## aqueous species La(HO₂)(H₂O)₇²⁺, capped square antiprismatic, singlet, ligand bound by 1 O and 1 OH, protonated at coordinated O; ligand, in any protonation state: peroxide
B3LYP-D4/C-PCM with 12 explicit outer waters results
mean length of the bonds between La and ligand O: 2.524 Å
mean bond length from La to the ligand's OH: 2.663 Å
La–water bond distance (avg.): 2.663 Å
total number of HBs donated to the outer solvating waters: 11
number of H-bonds accepted from outer-shell waters: 7

## oxygen vacancy near the a-Al₂O₃/a-SiO₂ interface, a-Al₂O₃ side, 0.6 Å from interface 1, local coordination 1 Al + 1 Si
HSE06 results
remark: one site in one model; a lower structure may be missing; this method missed its lab check
(+2/0) charge transition level above the a-Al₂O₃ VBM: 2.65 eV
E_c − E(+2/0), amorphous Al₂O₃: 2.79 eV
(+2/0) charge transition level above the a-SiO₂ VBM: 3.17 eV
E_c − E(+2/0), amorphous SiO₂: 4.30 eV

## bare NiAl(110), B atom (in B2H5; bonded to 3 H and B, and to 2 Ni and Al of the surface) of reacted B2H6 (split into B2H5 (on Al and Ni) and H (on Ni)), coverage 1.08 per nm²
r2SCAN+rVV10 results
remark: other products may be lower
vertical position with respect to the top non-H surface atom prior to adsorption: 1.5 Å

## the aqueous cleavage of the W-O bond of WO2(OH)-OWO2OH (a cluster model of WO3) by F⁻, 3 further explicit waters, etchant at 1 mol/L, a path on which the metal first binds the new group
r2SCAN-D4/SMD//B3LYP-D4 results
remark: this method missed its lab check; the metal has fewer neighbors than in many solids, so may react far more easily than its film; the metal may hold too few waters; ωB97M-V's barriers on metals are below measured ones; forms with a further bridge, which can be much lower, were left out
effective activation Gibbs energy at 25 °C (maximum rise above the lowest preceding minimum, reactants included): 37.0 kJ mol⁻¹
log10 of the Eyring rate constant per bond (s⁻¹) at 25 °C and 1 M etchant: 6.3

## ScRu6P4 in P-6m2, r2SCAN structure
LAK + Boltzmann transport with a constant mean free path results
remark: the same calculation in r2SCAN missed its lab check; a component's sign depends on the scattering that is assumed; so anisotropic that a polycrystal's value can lie far from the mean
ordinary low-field Hall coefficient R_H for B ∥ a at 295 K (negative for electrons): 0.895 ×10⁻¹⁰ m³/C
weak-field ordinary Hall constant at 295 K for a c-axis field (positive if hole-like): 0.692 ×10⁻¹⁰ m³/C
ordinary ⟨R_H⟩ (295 K, B → 0, orientation average): 0.828 ×10⁻¹⁰ m³/C

## the gas-phase dissociative electron attachment e⁻ + ZrOBr2 → ZrOBr + Br⁻
PBE0-D3(BJ)//ωB97X-D3(BJ) results
remark: not checked against measurements
reaction threshold energy from thermochemistry at 0 K: 1.11 eV

## amorphous In-Ga-Zn oxide (In:Ga:Zn = 10:1:1), O atom (bonded to 3 In at 2.06 to 2.11 Å) (the lower in coupling of 2 such), defect-free, quenched sample 1
LAK on r2SCAN geometries results
remark: such values missed their lab check; a learned potential made the glass
¹⁷O QCC (C_Q): 4.83 MHz

## N(CH₃)₂ adsorbed on Si/Ti-terminated Ti₅Si₃(0001), surface cell area 1.44 nm²
rev-vdW-DF2 results
remark: not checked against measurements; a forced packing, past saturation
ΔE_f per adsorbate at θ = 6.3 nm⁻² (ref. CH₄(g), NH₃(g), H₂(g)): 1.51 eV

## Cl substituting for Si at the Σ3 (112)[1-10] symmetric tilt grain boundary in fluorite CoSi2, 0.96 solute atoms per nm²
LAK + Landauer transport results
remark: the same calculation in r2SCAN missed its lab check on pure metals' clean boundaries; may not be converged
change in specific resistance relative to the clean grain boundary: -0.42 fΩ m²
RA product: 1.38 fΩ m²
average electron reflection coefficient: 52.7 %
areal Landauer conductance: 0.3813 ×10¹⁵ S/m²

## oxygen vacancy near the a-SiO₂/a-InGaZnO₄ interface, 1.5 Å from interface 2 in a-SiO₂, coordinated by 2 Si
HISS results
remark: one site in one model; includes a wider rearrangement of the stack; the carrier is trapped on other atoms nearby; a lower state of another sort isn't counted; not converged with the cell's size; the same calculation in HSE06 missed its lab check
effective correlation energy U (negative for negative-U behavior), charge state +1: -1.85 eV

## Cp2MoH2/O₂/NH₃ thermal ALD process for Mo on Mo(110), doses: 10 Pa for 2 s then 100 Pa for 10 s then 100 Pa for 10 s, with 5 s purges
a mean-field microkinetic model on optB88-vdW//rev-vdW-DF2 (worse than guessing on published processes) results
remark: this model missed its lab check; the model has no sink for the precursor's carbon, so any that stays limits growth; saturation is unsure, as dense layers rebuild the surface
ALD window lower temperature limit, 50–400 °C scan: 400 °C

## a-InGaZnO₄ (low density, 5.24 g/cc), O atom (bonded to 2 In, 1 Ga and 1 Zn at 1.90 to 2.26 Å), quenched structure 5, no defects
r2SCAN with semicore states results
remark: such values missed their lab check; a learned potential made the glass
¹⁷O QCC (C_Q): -2.18 MHz

## HfO₂ (hafnium oxide) in Pca2₁, Ta interstitial
r2SCAN with HSE06 band edges results
remark: a lower state may be missing; an unsure finite-size correction
zero-phonon energy for hole capture at a centre of charge +3: 3.13 eV
reorganization energy for hole capture by the q = +3 defect: 1.58 eV
mean phonon energy E_ph for capture of a hole by the +3 charge state: 49 meV
ΔE_b (classical, nonradiative hole capture, q = +3): 0.38 eV
emission bandwidth at 300 K for hole capture by a center of charge +3: 0.76 eV

## gas-phase ion-pair formation e⁻ + Nb(O)Me2 → Nb(O)Me⁺ + CH3⁻ + e⁻
CCSD(T)//ωB97X-D3(BJ) results
remark: not checked against measurements; some of this molecule's thresholds have a large triples correction
reaction threshold energy from thermochemistry at 0 K: 10.26 eV

## a-In₂O₃, 10 O atoms (those within 4 Å of the defect) at interstitial H (charge -1; as H on metal; nearest metals In at 1.8 Å, In at 2.0 Å, In at 2.8 Å, In at 3.2 Å and In at 3.3 Å)
r²SCAN results
remark: not checked against measurements; a learned potential made the glass; usually not the lowest form at this charge; without the cell's charged background, about 0.2 eV higher per unit of positive charge
mean initial-state chemical shift in O 1s binding energy with respect to the same sites in the defect-free host: -0.15 eV

## GeO₂-covered Ge(110), Ge atom (bonded to 4 O at 1.73 to 1.74 Å; 5.4 Å into the amorphous GeO2 from the interface) in a stack
HSE06 results
remark: one small model of the interface
q_IAO(Ge) in the ground state: 1.70 e

## Si0.5Ge0.5(100), with OH on each dimer's Si and H on its Ge, on alternate sides of the row, C atom (in C5H8O2; bonded to O and 2 C) of reacted acetylacetone (enol) (inserted into a surface Ge-Si bond), coverage 0.82 per nm²
r2SCAN ΔSCF on r2SCAN+rVV10 geometries results
remark: not checked against measurements; one random arrangement of the alloy; other products may be lower
initial-state part of the C 1s shift (relative to C bonded to O and 2 C in gaseous Hacac, 1.31, 1.38 and 1.49 Å from its heavy neighbours): -0.52 eV

## amorphous SiBCN containing 8 atomic percent hydrogen (modeled as Si₂₈B₂₄N₅₄C₈H₁₀), reaction B-C + H2 → B-H + H-C of one molecule with one B-C bond, one representative bond, d(B–C) = 1.61 Å, attacked B bound to 2 N + 1 C, leaving C to 1 B + 3 Si, angles to the bond at C = 102°, 110°, 132°
transition-state theory on r2SCAN+rVV10 results
remark: not checked against measurements; the glass is a bond-switching model; other bonds change too; no tunnelling or back reaction
pre-exponential factor including the ZPE term at 25 °C (log10 of the value in s⁻¹): 8.9
pre-exponential factor including the ZPE term at 400 °C (log10 of the value in s⁻¹): 9.2
pre-exponential factor including the ZPE term at 900 °C (log10 of the value in s⁻¹): 9.2

## reaction Ni(dmap)2(g) + 1/2 Si2Cl6(g) → NiSi(s) + CH3N(CH3)CH2C(CH3)O(g) + CH3NCH2(g) + 3/2 C2H2(g) + 3 HCl(g) + H2O(g), dmap: 1-dimethylamino-2-propoxide
RPBE//rev-vdW-DF2 results
remark: this method missed its lab check, putting depositions too far uphill
reaction energy (electronic): 4.99 eV
Δ_rG at 200 °C, p_i = 1 bar for every gas: -0.53 eV
Δ_rG at 300 °C, p_i = 1 bar for every gas: -1.53 eV
Δ_rG at 400 °C, p_i = 1 bar for every gas: -2.53 eV

## Ru (ruthenium) in P6₃/mmc, phosphorus atoms randomly occupying ruthenium lattice sites, defect-to-lattice-site ratio 6.2:100
r2SCAN on PBEsol geometries results
N(E_F): 0.77 states/(eV atom)

## reaction 6/13 Al3Ta(s) + Al(CH3)2Cl(g) → 0.5128 Al4C3(s) + 1/3 AlCl3(s) + 6/13 TaC(s) + 3 H2(g)
RPBE//rev-vdW-DF2 results
remark: this method missed its lab check, putting depositions too far uphill
reaction energy (electronic): 1.08 eV
Δ_rG at 200 °C, p_i = 1 bar for every gas: -0.02 eV
Δ_rG at 300 °C, p_i = 1 bar for every gas: -0.14 eV
Δ_rG at 400 °C, p_i = 1 bar for every gas: -0.27 eV

## electron-attachment-induced fragmentation of vapor-phase BHBr into BBr⁻ and neutral H
ωB97M-V//ωB97X-D3(BJ) results
remark: not checked against measurements
reaction threshold energy from thermochemistry at 0 K: 2.55 eV

## amorphous 3:1:2 indium-gallium-zinc oxide, O atom (neighbours Zn at 2.07 Å (which has 4 O), In at 2.15 Å (5 O), In at 2.20 Å (5 O), In at 2.25 Å (5 O); 3.34 Å from the defect) at an O vacancy (charge +2; the missing O was bonded to 3 In and 1 Zn; nearest metals Zn at 1.9 Å, In at 1.9 Å, In at 2.6 Å, In at 2.9 Å and In at 3.0 Å)
r²SCAN results
remark: such values missed their lab check; a learned potential made the glass
¹⁷O QCC (C_Q): 2.26 MHz
EFG asymmetry parameter η: 0.30

## amorphous 3:1:1 indium-gallium-zinc oxide, O atom (bonded to 3 In and 1 Zn at 2.01 to 2.15 Å), quenched structure 4, no defects
r²SCAN results
remark: such values missed their lab check; a learned potential made the glass
¹⁷O QCC (C_Q): -1.30 MHz
EFG asymmetry parameter η: 0.83